With B3LYP-D4/C-PCM, we obtain for the oxidative attack of H2O2 on the Si–Si bond of SiH(SiH3)F–SiH3 (a cluster representing silicon) in water (stepwise oxidative pathway, 1 M etchant, 3 added explicit waters) (remark: this method missed its lab check) a Gibbs energy rise at 25 °C (between the two points that set ωB97M-V's barrier) of 73.5 kJ/mol.
With B3LYP-D4/C-PCM, we obtain for peracetic acid (PAA) oxidation of the Si–Si bond of the Si model cluster SiF3–SiH3 in aqueous solution (stepwise oxidative pathway, 1 M etchant, 3 added explicit waters) (remark: this method missed its lab check) a Gibbs energy rise at 25 °C (between the two points that set ωB97M-V's barrier) of 30.3 kJ/mol.
Calculations on the aqueous oxidation of the Ge-H bond of GeH2(SiH3)-H (a cluster model of SiGe) by peracetic acid (3 further explicit waters, etchant at 1 mol/L, one-step oxidation) with B3LYP-D4/C-PCM (remark: this method missed its lab check; B3LYP-D4 and ωB97M-V disagree, so the saddle may be misplaced; ωB97M-V's barriers for Ge and SiGe are far above those from measured etch rates) yield a Gibbs energy rise at 25 °C (between the two points that set ωB97M-V's barrier) of 92.8 kJ/mol.
With B3LYP-D4/C-PCM, we obtain for OH⁻ attack on a SiF3-GeH3 cluster representing SiGe with Si–Ge bond rupture in aqueous medium (3 extra explicit H2O, [etchant] = 1 M, associative pathway) (remark: this method missed its lab check; ωB97M-V's barriers for Ge and SiGe are far above those from measured etch rates) a Gibbs energy rise at 25 °C (between the two points that set ωB97M-V's barrier) of 60.6 kJ/mol.
Calculations on the aqueous oxidation of the Si-Si bond of SiH3-SiH3 (a cluster model of silicon) by H2SO5 (concerted oxidation pathway, 3 extra explicit waters, 1 mol L⁻¹ pre-associated etchant) with B3LYP-D4/C-PCM (remark: this method missed its lab check) yield a Gibbs energy rise at 25 °C (between the two points that set ωB97M-V's barrier) of 114.7 kJ/mol.
With B3LYP-D4/C-PCM, we obtain for the aqueous cleavage of the Ti-N bond of Ti(OH)3-NHTi(OH)3 (a cluster model of the oxidised surface of a nitride of Ti) by acetic acid (3 further explicit waters, etchant at 1 mol/L, a path on which the metal first binds the new group) (remark: this method missed its lab check; a lower path may exist; the metal has fewer neighbors than in many solids, so may react far more easily than its film; the metal may hold too few waters; ωB97M-V's barriers on metals are below measured ones; forms with a further bridge, which can be much lower, were left out) a Gibbs energy rise at 25 °C (between the two points that set ωB97M-V's barrier) of 12.0 kJ/mol.
Calculations on Si–Si bond breaking by HCl attack on Si(SiH3)(OH)2-SiH3 in water (cluster model for Si) (microsolvated by 3 additional H2O, c(preassociated etchant) = 1 mol/L, direct path without an adduct) with B3LYP-D4/C-PCM (remark: this method missed its lab check) yield a Gibbs energy rise at 25 °C (between the two points that set ωB97M-V's barrier) of 120.9 kJ/mol.
Calculations on the reaction in water in which H2O2 oxidizes the Si–H bond of Si(SiH3)F2–H (a molecular model of silicon) (stepwise oxidative pathway, 1 M etchant, 3 added explicit waters) with B3LYP-D4/C-PCM (remark: this method missed its lab check) yield a Gibbs energy rise at 25 °C (between the two points that set ωB97M-V's barrier) of 75.0 kJ/mol.
Calculations on the aqueous-phase reaction of HF2⁻ with GeH(GeH3)2-GeH3 (Ge cluster model) that breaks the Ge-Ge bond (adduct-free direct pathway, 1 M etchant, 3 added explicit waters) with B3LYP-D4/C-PCM (remark: this method missed its lab check; ωB97M-V's barriers for Ge and SiGe are far above those from measured etch rates) yield a Gibbs energy rise at 25 °C (between the two points that set ωB97M-V's barrier) of 177.8 kJ/mol.
Calculations on the aqueous oxidation of the Si-Si bond of Si(SiH3)(PH2)(OH)-SiH3 (a cluster model of silicon with phosphorus) by H2O2 (stepwise oxidative pathway, 1 M etchant, 3 added explicit waters) with B3LYP-D4/C-PCM (remark: this method missed its lab check) yield a Gibbs energy rise at 25 °C (between the two points that set ωB97M-V's barrier) of 118.8 kJ/mol.
Calculations on the aqueous cleavage of the Si-N bond of Si(OH)3-NHSiH3 (a cluster model of silicon nitride) by acetic acid (3 further explicit waters, etchant at 1 mol/L, associative path) with B3LYP-D4/C-PCM (remark: this method missed its lab check; ωB97M-V's Si-N barriers are far below those from measured etch rates) yield a Gibbs energy rise at 25 °C (between the two points that set ωB97M-V's barrier) of 40.1 kJ/mol.
Calculations on Si–Si bond rupture in aqueous medium with HF2⁻ as the etching species (silicon represented by the cluster Si(SiH3)2(OH)–SiH3) (1 further explicit water, etchant at 1 mol/L, associative path) with B3LYP-D4/C-PCM (remark: this method missed its lab check; rough, as its top isn't a saddle; with so few waters the separated reactants lie too high, so the etchant seems too reactive) yield a Gibbs energy rise at 25 °C (between the two points that set ωB97M-V's barrier) of 94.2 kJ/mol.
Calculations on OH⁻ attack on a Si(GeH3)F2-GeH3 cluster representing SiGe with Si–Ge bond rupture in aqueous medium (3 extra explicit H2O, [etchant] = 1 M, associative pathway) with B3LYP-D4/C-PCM (remark: this method missed its lab check; rough, as its top isn't a saddle; ωB97M-V's barriers for Ge and SiGe are far above those from measured etch rates) yield a Gibbs energy rise at 25 °C (between the two points that set ωB97M-V's barrier) of 42.0 kJ/mol.
Calculations on the aqueous cleavage of the Si-O bond of Si(CH3)3-OSi(OH)3 (a cluster model of a silylated oxide or low-k film) by HO2⁻ (keeping its O-O bond) (3 extra explicit H2O, [etchant] = 1 M, associative pathway) with B3LYP-D4/C-PCM (remark: this method missed its lab check) yield a Gibbs energy rise at 25 °C (between the two points that set ωB97M-V's barrier) of 94.4 kJ/mol.
Calculations on the aqueous cleavage of the Si-O bond of Si(OH)2-O in the ring Si(OH)2O(SiH2O) (a cluster model of strained SiO2) by acid hydrolysis with H3O⁺ (3 extra explicit H2O, [etchant] = 1 M, associative pathway) with B3LYP-D4/C-PCM (remark: this method missed its lab check; probably too high, as the hydronium must stay beside the bond) yield a Gibbs energy rise at 25 °C (between the two points that set ωB97M-V's barrier) of 45.4 kJ/mol.
Calculations on the Si-Si cleavage step of SiGe etching by aqueous HF (modeled with the SiH(GeH3)2-SiH3 cluster) (adduct-free direct pathway, 1 M etchant, 3 added explicit waters) with B3LYP-D4/C-PCM (remark: this method missed its lab check) yield a Gibbs energy rise at 25 °C (between the two points that set ωB97M-V's barrier) of 139.5 kJ/mol.
Calculations on the combined attack of HF and H3O⁺ on a B(OH)2-NHSiH3 cluster representing SiBN with B–N bond rupture in aqueous medium (microsolvated by 3 additional H2O, c(preassociated etchant) = 1 mol/L, associative path) with B3LYP-D4/C-PCM (remark: this method missed its lab check) yield a Gibbs energy rise at 25 °C (between the two points that set ωB97M-V's barrier) of 35.1 kJ/mol.
Calculations on the acidic hydrolysis of SiH3-F with H3O⁺ in aqueous solution (Si–F bond scission) (3 extra explicit H2O, [etchant] = 1 M, associative pathway) with B3LYP-D4/C-PCM (remark: this method missed its lab check; probably too high, as the hydronium must stay beside the bond) yield a Gibbs energy rise at 25 °C (between the two points that set ωB97M-V's barrier) of 73.0 kJ/mol.
With B3LYP-D4/C-PCM, we obtain for the scission of the Si-N bond of Si(OH)3-N(SiH3)2 (a Si3N4 model cluster) by H2F3⁻ in aqueous solution (3 extra explicit H2O, [etchant] = 1 M, associative pathway) (remark: this method missed its lab check; ωB97M-V's Si-N barriers are far below those from measured etch rates) a Gibbs energy rise at 25 °C (between the two points that set ωB97M-V's barrier) of 70.1 kJ/mol.
With B3LYP-D4/C-PCM, we obtain for OH⁻ attack on a SiH2(OH)-Ge(SiH3)3 cluster representing SiGe with Si–Ge bond rupture in aqueous medium (adduct-free direct pathway, 1 M etchant, 3 added explicit waters) (remark: this method missed its lab check; ωB97M-V's barriers for Ge and SiGe are far above those from measured etch rates) a Gibbs energy rise at 25 °C (between the two points that set ωB97M-V's barrier) of 72.6 kJ/mol.
With B3LYP-D4/C-PCM, we obtain for the wet-etch step in which aqueous F⁻ breaks the Si-Cl bond of Si(SiH3)3-Cl (a model cluster for silicon previously etched with a halogen) (3 extra explicit H2O, [etchant] = 1 M, associative pathway) (remark: this method missed its lab check; rough, as its top isn't a saddle) a Gibbs energy rise at 25 °C (between the two points that set ωB97M-V's barrier) of 34.2 kJ/mol.
Calculations on the aqueous cleavage of the Si-O bond of Si(OH)2-O in the ring Si(OH)2O(SiH2O)3 (a cluster model of SiO2) by H3PO4 (3 extra explicit H2O, [etchant] = 1 M, associative pathway) with B3LYP-D4/C-PCM (remark: this method missed its lab check) yield a Gibbs energy rise at 25 °C (between the two points that set ωB97M-V's barrier) of 72.7 kJ/mol.
With B3LYP-D4/C-PCM, we obtain for the cleavage of the Si–O bond by HCl in water for the Si(OH)F2-OSiH3 cluster model of SiO2 (microsolvated by 3 additional H2O, c(preassociated etchant) = 1 mol/L, associative path) (remark: this method missed its lab check) a Gibbs energy rise at 25 °C (between the two points that set ωB97M-V's barrier) of 92.5 kJ/mol.
With B3LYP-D4/C-PCM, we obtain for the cleavage of the Si–O bond by aqueous F⁻ in the Si(OH)3-OSi(OH)3 cluster model of SiO2 (6 extra explicit H2O, [etchant] = 1 M, associative pathway) (remark: this method missed its lab check) a Gibbs energy rise at 25 °C (between the two points that set ωB97M-V's barrier) of 79.4 kJ/mol.
Calculations on the aqueous cleavage of the Sn-O bond of Sn(OH)3-OIn(OH)2(H2O) (a cluster model of an oxide of In, Ga, Zn or Sn, such as IGZO or ITO) by HCl (microsolvated by 3 additional H2O, c(preassociated etchant) = 1 mol/L, entering ligand first adds to the metal center) with B3LYP-D4/C-PCM (remark: this method missed its lab check; the metal has fewer neighbors than in many solids, so may react far more easily than its film; the metal may hold too few waters; ωB97M-V's barriers on metals are below measured ones; forms with a further bridge, which can be much lower, were left out) yield a Gibbs energy rise at 25 °C (between the two points that set ωB97M-V's barrier) of 56.2 kJ/mol.
With B3LYP-D4/C-PCM, we obtain for the aqueous cleavage of the Si-O bond of Si(OH)-O at a bridgehead of the cage Si(OSiH2O)3SiH (a cluster model of SiO2) by F⁻ (3 further explicit waters, etchant at 1 mol/L, associative path) (remark: this method missed its lab check) a Gibbs energy rise at 25 °C (between the two points that set ωB97M-V's barrier) of 66.7 kJ/mol.
Calculations on the cleavage of the Al–Sb bond by HBr in water for the Al(OH)2(H2O)-SbH2 cluster model of AlSb (microsolvated by 3 additional H2O, c(preassociated etchant) = 1 mol/L, entering ligand first adds to the metal center) with B3LYP-D4/C-PCM (remark: this method missed its lab check; the metal has fewer neighbors than in many solids, so may react far more easily than its film; the metal may hold too few waters; ωB97M-V's barriers on metals are below measured ones) yield a Gibbs energy rise at 25 °C (between the two points that set ωB97M-V's barrier) of 55.5 kJ/mol.
With B3LYP-D4/C-PCM, we obtain for the attack of HF(aq) that breaks the Si–N bond of Si(NH2)2(OH)-NHSiH3 (a cluster representing silicon nitride) (3 extra explicit H2O, [etchant] = 1 M, associative pathway) (remark: this method missed its lab check; probably overstates the barrier, as another protonated group would leave first; ωB97M-V's Si-N barriers are far below those from measured etch rates) a Gibbs energy rise at 25 °C (between the two points that set ωB97M-V's barrier) of 46.4 kJ/mol.
With B3LYP-D4/C-PCM, we obtain for NH2O⁻ attack on cluster-modeled low-k organosilicate (Si(CH3)3-OSiH3) in water with Si-O bond rupture (3 extra explicit H2O, [etchant] = 1 M, associative pathway) (remark: this method missed its lab check) a Gibbs energy rise at 25 °C (between the two points that set ωB97M-V's barrier) of 72.4 kJ/mol.
With B3LYP-D4/C-PCM, we obtain for the aqueous oxidation of the Si-Sb bond of SiH2(OH)-SbH2 (a cluster model of antimony-doped silicon) by H2O2 (stepwise oxidative pathway, 1 M etchant, 3 added explicit waters) (remark: this method missed its lab check) a Gibbs energy rise at 25 °C (between the two points that set ωB97M-V's barrier) of 77.3 kJ/mol.
Calculations on the cleavage of the Al–N bond by H3PO4 in water for the Al(OH)2(H2O)-NHAl(OH)2(H2O) cluster model of AlN (3 additional explicit water molecules, 1 M etchant, pathway in which the metal first binds the incoming group) with B3LYP-D4/C-PCM (remark: this method missed its lab check; the metal has fewer neighbors than in many solids, so may react far more easily than its film; the metal may hold too few waters; ωB97M-V's barriers on metals are below measured ones; forms with a further bridge, which can be much lower, were left out) yield a Gibbs energy rise at 25 °C (between the two points that set ωB97M-V's barrier) of 57.1 kJ/mol.
With B3LYP-D4/C-PCM, we obtain for acid hydrolysis of the Al–O bond in the Al2O3 cluster model AlF2(H2O)-OAl(OH)2(H2O) by aqueous H3O⁺ (hydrolysis in 1 M etchant with 3 extra explicit solvent waters) (remark: this method missed its lab check; the metal has fewer neighbors than in many solids, so may react far more easily than its film; the metal may hold too few waters; ωB97M-V's barriers on metals are below measured ones; forms with a further bridge, which can be much lower, were left out) a Gibbs energy rise at 25 °C (between the two points that set ωB97M-V's barrier) of 45.7 kJ/mol.